First-principles data

Al₃GaP₄S₁₂Se₄ (space group #1) | r2SCAN | first-shell Al bond distance (max.) 2.397 Å
TiNbMoAl₂ (space group #2), +1% uniaxial strain parallel to [001] | r2SCAN | first-shell Al bond distance (max.) 3.195 Å | mean transverse normal strain -0.343 %